First-principles data

Formula & Space group & System & Method & Remark & Result \\
\hline
triclinic Zr₁₅MoO₃₂ & P1 & - & r2SCAN & - & incompressibility 228 GPa \\
wurtz-stannite Li₂CdSnS₄ & - & - & r²SCAN+rVV10 & - & heat of formation -1.01 eV per atom \\
tetragonal TiAuGa₂ & P4/mmm & (111) slab & RPBE & - & adsorption energy of intact H₂ (RPBE) -0.22 eV \\
hexagonal Y₂In & P6₃/mmc & - & r2SCAN & - & incompressibility 57 GPa \\
monoclinic Sr₂GeO₄ & P2₁/c & - & r2SCAN & - & incompressibility 88 GPa \\
monoclinic Ag₇Cd₁₆InGa₈S₃₂ & Cm & (120) slab & r2SCAN & - & γ_surf 0.42 J/m2 \\
trigonal MgPt₂Ga₂ & P3̄m1 & - & r2SCAN & - & V/N 16.9 Å3/atom \\
monoclinic Ba₆Ge₂O & P2₁/c & interstitial H & r²SCAN, against HSE06's band edges & - & E_f(H_i⁺, E_F = E_VBM) -0.58 eV \\
AgCu2SbTe4 & I-42m & interstitial O & r²SCAN+rVV10 & - & E_bind (single O interstitial) 0.71 eV; volume occupied by a single inserted O atom 10.0 Å^3; difference in total cell magnetic moment (with minus without one interstitial O atom) 0.00 μB \\
orthorhombic ZrTi₄N₆ & Cmcm & - & r2SCAN & - & incompressibility 262 GPa \\
tetragonal VAu₄ & I4/m & (301) slab & r2SCAN & - & γ_surf 1.20 J/m2 \\
Cd4ZnTe5 & R3m & (01-120) surface & band alignment (HSE06, as a correction to r²SCAN+rVV10) & - & min(CBO, VBO) vs. Si (HSE06) 0.18 eV; hole barrier height from Si (HSE06, most stable facet) 0.18 eV; HSE06 electron injection barrier from silicon at the most stable face 0.26 eV \\
InNbO4 & C2/m & - & r2SCAN & - & density 5.26 g cm⁻³; ΔE vs. competing phases 45 meV per atom; E_coh 5.81 eV per atom \\
rhombohedral Zn₂CoTeO₆ & R3 & - & r²SCAN+U & - & incompressibility 163 GPa \\
orthorhombic HfGaGe & Cmcm & (131) slab & r²SCAN+rVV10 & - & E_vac − E_F 4.11 eV \\
Li2WO4-IV & C2/c & - & HSE06 & - & calculated direct band gap 5.34 eV \\
triclinic Ag₃BiTe₄ & P1̄ & - & r²SCANh & - & calculated direct band gap 0.65 eV; density 7.70 g cm⁻³; ΔE vs. competing phases 43 meV per atom \\
orthorhombic Ag₃AsS₄ & Pmn2₁ & - & a search for surface states (r²SCAN+rVV10) & - & calculated surface E_g with a semi-local functional 0.82 eV \\
triclinic Zr₂MoO₆ & P1̄ & - & HSE06 & - & heat of formation -2.94 eV per atom \\
triclinic Pb₂P₂O₇ & P1̄ & gap: HSE06, wavelength: 589, thickness: 500 & an independent-particle absorption spectrum (r²SCAN, shifted to HSE06's gap) & - & calculated energy of the absorption threshold above the fundamental gap 0.33 eV; refractive index at 589 nm 1.90; birefringence (λ = 589 nm) 0.023 \\
Sr4MoO6 & R-3c & - & r2SCAN & - & degree of elongation of the equilibrium particle shape 1.245; degree of flatness of the equilibrium particle shape 1; weighted surface energy of the Wulff shape 0.95 J/m2; formation energy of a 5 nm nanoparticle -2.665 eV per atom \\
orthorhombic RbHf₂Se₆ & Immm & - & r2SCAN & - & density 6.57 g cm⁻³; ΔE vs. competing phases 35 meV per atom; E_coh 4.48 eV per atom; N(E_F) 0.07 per eV per atom \\
MgCrO4 & I41/a & - & HSE06 & - & calculated band-gap energy 2.73 eV \\
tetragonal In₂SbAs & P4̄m2 & - & r²SCAN+rVV10 & - & incompressibility 52 GPa \\
anti-CdCl2-type Cs2O & R-3m & - & r²SCAN+rVV10 & - & G-modulus 6 GPa; Young's modulus 16 GPa \\
orthorhombic Sr₃Cu₂Ge₃ & Pnma & - & r2SCAN & - & density 5.15 g cm⁻³; ΔE vs. competing phases 41 meV per atom; E_coh 3.60 eV per atom; N(E_F) 0.54 per eV per atom \\
HfSnO3 & Pbam & - & r2SCAN & - & magnetic moment per atom 0.00 μ_B/atom \\
monoclinic Ag₃GeO₄ & C2 & (201̄) slab & r2SCAN & perhaps lowered by a distortion & γ_surf 0.47 J/m2 \\
orthorhombic MgZnS₂ & Pmn2₁ & - & r²SCAN+rVV10 & - & density 3.06 g cm⁻³; ΔE vs. competing phases 42 meV per atom; E_coh 3.71 eV per atom \\
orthorhombic SrCaMgP₂ & Cmc2₁ & - & r2SCAN & - & heat of formation -1.27 eV per atom \\
tetragonal Mn₂Sb & - & - & r2SCAN & - & formation energy of the most stable exchange antisite pair 2.44 eV \\
Ca2MnAlO5 & Ima2 & - & r2SCAN & - & highest magnetic moment on any atom 3.29 μB; μ_0M_s 0.44 T; magnitude of the spin polarization at the Fermi level 100 %; energy by which FM order is favored over the best competing order 5 meV per magnetic atom \\